First-principles data

the reaction Ni(CH2CHCH2)(Cp)* → Ni(cyclo[CCHCHCHCH])(CH2CHCH2)* + H* on Ni/Si-terminated NiSi(111) precovered with 3.5 CH3 per nm², 1.16 nm² cell / RPBE//rev-vdW-DF2 (remark: the barrier may be far too high, as the path may not begin at the reactant's lowest pose; the layer rearranges into a higher form than its reference, and a lower one may exist; it binds differently on the clean surface) / coverage-induced shift of the transition-state energy from its clean-surface value, both relative to the gas phase: 1.37 eV
a-InGaZnO (In:Ga:Zn = 2:3:1), O atom (bonded to 1 In and 2 Ga at 1.83 to 2.11 Å), quenched structure 4, no defects / r2SCAN with semicore states (remark: such values missed their lab check; a learned potential made the glass) / ¹⁷O NMR quadrupolar coupling parameter C_Q: 6.57 MHz
a-InGaZnO (In:Ga:Zn = 5:1:3), O atom (neighbours Ga at 1.97 Å (which has 5 O), Zn at 2.04 Å (4 O), In at 2.09 Å (5 O), In at 2.33 Å (7 O)), defect-free, melt-quenched sample 5, broadened by 1 eV, energy scale aligned to the experimental peak of ZnO / r2SCAN with a full core hole (remark: such values missed their lab check; a learned potential made the glass) / leading-edge position of the O K-edge XAS at σ$_{abs}$ = 0.25 Mb: 531.63 eV / spectral centroid E$_{c}$ of the oxygen K-edge absorption in the range 528 to 548 eV: 538.84 eV / position of the 1st of 2 absorption peaks at the O K edge: 533.0 eV / hν at the 2nd of 2 O K-edge absorption maxima: 541.2 eV
tetragonal rutile SnO$_{2}$, C substituting for O (CO), total magnetic moment 1 μB for q = +5 and 0 μB for q = +4, metastable configuration at q = +4 / HISS (remark: it has rearranged away from the named sites; one charge is never the lowest (negative U); the same atoms are lower as another defect; an unsure charge correction; such values missed their lab check) / vertical emission energy for recombination of a conduction band electron with the defect in charge state +5: 1.11 eV / vertical photoionisation energy for electron release from charge state +4: 3.20 eV / vertical optical emission energy, defect to valence band, charge +4 before capture: 0.85 eV / vertical absorption energy for exciting a valence band electron to the defect at charge +5: 2.94 eV
rearranged form of amorphous Al2O3 with OH, then modified (OH replaced by F: 5.4 per nm²), recoil ejection of AlF from the surface, kick along the outward normal to the group AlF as a whole, which has 2 Al-O and 2 Al-F bonds to the surface and whose Al lies 1.39 Å below the highest atom, 1.11 nm² cell at 0 K, one trajectory after a recoil of 12.31 eV, the departing fragment being the kicked atoms with any ligands that hung on them, less any that have broken away / r2SCAN molecular dynamics (remark: a learned potential made the glass) / retarding force on the leaving fragment at 7.52 fs: 4.12 eV/Å / retarding force on the leaving fragment at 15.11 fs: 4.52 eV/Å / retarding force on the leaving fragment at 24 fs: 5.45 eV/Å / retarding force on the leaving fragment at 35.63 fs: 5.54 eV/Å / retarding force on the leaving fragment at 51.49 fs: 0.67 eV/Å / retarding force on the leaving fragment at 73.99 fs: 1.96 eV/Å
amorphous In-Ga-Zn oxide (In:Ga:Zn = 3:2:1), O atom (bonded to 1 In and 3 Ga at 1.90 to 2.22 Å), defect-free, quenched sample 4 / LAK on r2SCAN geometries (remark: such values missed their lab check; a learned potential made the glass) / ¹⁷O NMR quadrupolar coupling parameter C_Q: 3.74 MHz
beta-Si$_{3}$N$_{4}$, C substituting for Si (CSi), spin state with total moment 1 μB for defect charge +1 and 0 μB for defect charge 0 / DD-r2SCAN (remark: one vibration describes it poorly; from an extrapolated curve; such values missed their lab check) / S$_{HR}$ in charge state +1, from the geometry of charge state 0: 31
splitting of surface-bound WCl$_{6}$ into adsorbed WCl$_{5}$ and one chlorine adatom on the silicon-terminated (112) face of tetragonal WSi$_{2}$ precovered with 7.2 hydrogen atoms per square nanometer, 1.24 nm² surface supercell / rev-vdW-DF2 (remark: this method missed its lab check on clean surfaces' barriers; the layer rearranges into a higher form than its reference, and a lower one may exist; any barrier to entering the layer is left out; no saddle, and the path may rise further) / barrier along the proposed path, relative to the gas-phase reactant: -1.71 eV
the gas-phase dissociative ionization e⁻ + Fe(cod) → Fe + cod⁺ + 2 e⁻, cod: 1,5-cyclooctadiene / ωB97M-V//ωB97X-D3(BJ) (remark: not checked against measurements; spin-contaminated) / reaction threshold energy from thermochemistry at 0 K: 9.19 eV
gas-phase silylation Co(Me-amd)2 + Si2H6 → Co(Me-amd)(SiH3) + SiH3N(C(CH3)(NCH3))(CH3), Me-amd: N,N'-dimethylacetamidinate / ωB97M-V//ωB97X-D3(BJ) (remark: not checked against measurements; the saddle lies below the separated products) / Δ‡H at 298 K (quartet path, vs. separated reactants): 32.1 kJ/mol
NbAs (I4$_{1}$md, #109), freestanding (112) thin film (t = 1.13 nm), asymmetric slab of 10 atomic layers, ordered O adlayer (3.2 atoms/nm²) on the Nb-terminated top surface / RPBE on rescaled r2SCAN geometries (remark: functionals differ widely on its moments) / DOS at E$_{F}$ per conductor atom: 0.526 states/(eV atom)
(101) surface of α-cristobalite SiO$_{2}$ with a single-silanol density of 4.9 nm⁻², surface O atom (bonded to Si, and to Ru of the adsorbate; 0.4 Å below the adsorbate-free surface's top heavy atom) beside the adsorbed product of the step O-Ru(C5H5)* + HCOOH → O-Ru(O2CH)* + CpH (earlier: RuCp2 binds at O-H and loses Cp as CpH), surface coverage 0.61 nm⁻² / PBEsol ΔSCF on r2SCAN+rVV10 geometries (remark: its lab check passed, but had no case like this; the product may have lower forms) / binding energy E$_{b}$ of the oxygen 1s level with respect to the vacuum level of the surface without adsorbates (calibrated to one measured line): 536.62 eV / oxygen 1s core-electron binding energy shift (ΔCEBE) from the same level in the substrate: -1.33 eV
amorphous oxide of In and Ga in the atomic ratio 1:2, O atom (of a hydroxyl; neighbours Ga at 1.96 Å (which has 5 O), In at 2.23 Å (6 O); H at 0.971 Å; 0.97 Å from the defect) at interstitial H (charge +1; as a hydroxyl; nearest metals Ga at 2.5 Å, Ga at 2.7 Å, Ga at 2.7 Å, In at 2.7 Å and Ga at 3.3 Å) / r2SCAN ΔSCF (remark: a learned potential made the glass; without the cell's charged background, about 0.2 eV higher per unit of positive charge) / O 1s core-level shift (CLS) from the mean O binding energy in the pristine film: 1.25 eV
polar orthorhombic (Pca21) HfO2 with Ba on 6.25% of the cation sites and Ta on 12.5% of the cation sites, stress-free, one quasi-random Hf26Ta4Ba2O64 cell, lowest unconstrained path found for polarization reversal in 32 formula units / HSE06 on r2SCAN+rVV10 geometries (remark: not checked against measurements) / polarization switching barrier: 15.6 meV per formula unit
amorphous oxide of Ga and Zn in the atomic ratio 1:5, O vacancy holding one H (charge +1) / r²SCAN (remark: not checked against measurements; a learned potential made the glass; with the core hole its sign may differ; some sites include a lasting rearrangement of the glass) / 1σ dispersion of the initial-state O 1s binding energy shift among 22 sites, averaged per site over O within 4 Å of the defect, relative to the same atoms without the defect: 0.13 eV
bare monoclinic HfO2(001), surface Hf atom (bonded to 4 O, and to Cl of the adsorbate; 0.8 Å below the adsorbate-free surface's top heavy atom) beside reacted Cl2 (split into Cl (on Hf) and Cl (on O)), coverage 0.95 per nm² / r2SCAN on r2SCAN+rVV10 geometries (remark: the surface is metastable, as it has a lower form; other products may be lower) / ground-state Bader charge of Hf: 2.52 e / Bader charge on Hf in the core-hole state, including the charge of the hole: 2.64 e
amorphous oxide of In and Zn in the atomic ratio 5:1, O vacancy holding one H (charge 0; as H on metal; the missing O was bonded to 3 In; nearest metals In at 2.1 Å, In at 2.1 Å, In at 2.2 Å, In at 3.1 Å and Zn at 3.5 Å) / HSE (remark: not checked against measurements; a learned potential made the glass; the structure isn't a minimum in HSE06; a separate and much higher structure than the next lower charge's; it may ionize in a larger cell) / energy above the average of the two neighbouring charge states (positive values indicate a form that is never stable): 2.51 eV
amorphous La2Si2O7, one Ne atom, at one cell's lowest site, centred 2.91 Å from the nearest atom of the undisturbed glass, closest contact Ne to O 2.92 Å / rev-vdW-DF2 on r2SCAN+rVV10 geometries (remark: not checked against measurements; a learned potential made the glass; a structure isn't fully relaxed) / E$_{sol}$ (vs. free gas, < 0 if bound): -0.08 eV
amorphous oxide of In and Ga in the atomic ratio 1:1, O atom (bonded to 1 In and 2 Ga; to 2 In and 1 Ga without the defect; 3.24 Å from the defect) at interstitial H (charge +1; as a hydroxyl; nearest metals Ga at 2.5 Å, In at 2.6 Å, Ga at 2.6 Å, Ga at 2.7 Å and In at 2.8 Å) / LAK on r2SCAN geometries (remark: such values missed their lab check; a learned potential made the glass; includes a lasting rearrangement of the glass) / ¹⁷O NMR quadrupolar coupling parameter C_Q: 4.74 MHz
V$_{2}$N (P$\bar{3}$1m, #162), Sb substituting for vanadium (Sb$_\text{V}$) / PBEsol on r2SCAN geometries (remark: not checked against measurements) / Sb impurity formation energy, referenced to bulk Sb and bulk V: 4.89 eV
amorphous InGaZnO$_{4}$ slab, bare before 7.7 HF per nm² were added, recoil ejection of InF from the surface, outward normal recoil of the entire InF group, E = 8.361 eV (3 In-O + 2 In-F bonds to the substrate, In depth 1.80 Å from the topmost atom), 1.16 nm² lateral cell, 0 K, 1 trajectory, ejected fragment = kicked atoms + ligands carried along − any that split off / r2SCAN molecular dynamics (remark: may be off, as the trajectory didn't conserve energy well; a learned potential made the glass) / peak force opposing the fragment's departure: 5.06 eV/Å / rise of the departing fragment at the maximum attractive force: 1.27 Å
monoclinic Ga$_{2}$O$_{3}$, Au substituting for Ga (AuGa), neutral defects on octahedrally coordinated Ga sites at 1×10²⁰ cm⁻³ / HSE06 (partly with r2SCAN force constants) + T-matrix and Boltzmann transport (remark: the same calculation in r2SCAN missed its lab check; the longest shear waves are probably too slow) / mean phonon scattering rate at 1 THz due solely to defect-induced IFC changes: 0.20 ns⁻¹
(001)-oriented polar orthorhombic Hf$_{0.5}$Zr$_{0.5}$O$_{2}$ (space group Pca2_1) between short-circuited (110)-oriented molybdenum electrodes, 8 cation planes, ordered alloy, bcc Mo strained to the film, abrupt single-domain model, polarization relative to cubic fluorite, pointing from bottom to top, one extra H atom between cation planes 2 and 3 from the bottom, one per 79 Å², neutral cell / r2SCAN+rVV10 (remark: not checked against measurements) / ΔE$_{f}$(added H), H$_{2}$ reference at 0 K, uncorrected: 1.22 eV / number of electrons accepted from the defect by the atoms of the bottom electrode itself, from Bader charge analysis: 0.20 / defect-induced Bader electron gain of the top electrode's own atoms: 0.05 / Bader charge of the added H: 0.60 e
gaseous SbF2, name: antimony difluoride / binary-encounter-Bethe (BEB) theory on G0W0 levels//ωB97X-D3(BJ) (remark: this method missed its lab check) / maximum total electron-impact ionization cross section: 6.30 Å²